Computed values

molybdenum sulfide selenide [P-3m1, trigonal] was studied in G0W0@r2SCAN (with r2SCAN's spin-orbit coupling added), where its calculated minimum direct band gap (G0W0+SOC) equals 1.81 eV and its calculated G0W0+SOC direct–fundamental gap difference equals 0.60 eV.